HSE06+rVV10 on r2SCAN+rVV10 geometries predicts that single Zr atom on free-standing ML 1H-MoTe2 with one empty Te column (remark: the same calculation in r2SCAN+rVV10 missed its lab check) has an energy relative to the free atom (at the transition state for passing through) of -5.76 eV and an energy relative to an adatom on the pristine sheet (at the transition state for passing through) of -3.17 eV.